DFT results

At the LDA on r2SCAN+rVV10 geometries level, a T-phase (P42/nmc) HfO₂ (101) film with 6 layers of metal ions and vacuum on both sides (orientation referred to a 3.6 Å × 3.6 Å × 5.2 Å cell, uncovered faces, each 45 Å² cell containing 1 Be in place of central-layer Hf plus 1 O vacancy) (remark: not checked against measurements; the doped film is only metastable) shows a solution energy (taking up wurtzite BeO and giving off monoclinic HfO2) of 3.057 eV per Be and an absolute difference in vacuum-level step between the doped and undoped films of 0.33 eV.